Calculations on monoclinic Lu2 O3 S3 Y2 (space group Pm, no. 6) with GGA-PBEsol yield a ρ of 6.256 g/cm³, a mean NN distance of 2.349 angstrom, a unit cell dimension a of 6.334 angstrom, a b of 3.694 angstrom, a c-axis lattice parameter of 7.648 angstrom and an angle between the a and c axes of the conventional cell of 94.73 degrees.

Calculations on V_{Te}[0] (next to 4 Bi and 2 Sb) in a sheet of Bi1 Sb1 Se2 Te1 (20-atom supercell) with GGA-PBEsol (remark: doubtful) yield a total magnetic moment per cell of 0.215 μB and a largest on-site spin moment of 0.025 μB.